CaNiSn$_{2}$Ge [I4mm]; PBEsol+DMFT; max. long-lived d moment (PM state): 0.028 Bohr magnetons; maximum instantaneous local moment of a d shell: 0.939 Bohr magnetons; quasi-particle mass in units of the bare band mass: 1.062
KAgCdS2 [P2/c]; AM05; mean atomic volume: 26.5 Å³ per atom
CdHg3Zn2S6 [P3m1]; r2SCANh; computed bandgap energy: 1.18 eV
MgCd$_{2}$Zn$_{2}$O$_{5}$ [Imm2]; DFT-HSE06; computed direct band gap: 1.884 eV
Al$_{2}$TeSe$_{4}$ [I4/m], -2% uniaxial strain along [110]; DFT-r2SCAN; static dielectric constant: 16.6
Bi2AsS [R-3m]; PET-MAD-S 1.6 (machine-learned potential) (remark: doubtful: it relaxed to a cell whose proportions differ from the given one's by over 8%); lowest Γ-point phonon frequency excluding acoustic modes (imaginary reported as negative): 63.74 cm^-1
Ca$_{2}$SnTe$_{3}$ [Immm], +2% uniaxial strain along [010]; DFT-r2SCAN; a: 4.510 angstrom; cell parameter along the b axis: 6.513 angstrom; c-axis lattice parameter: 13.59 angstrom; ρ: 4.841 g/cm3; mean nearest-neighbour distance: 3.193 angstrom; d$_{min}$(Sn–first shell): 3.205 angstrom
Ta$_{2}$RuAl [Immm]; DFT-HSE06; computed bandgap energy: 0.00 eV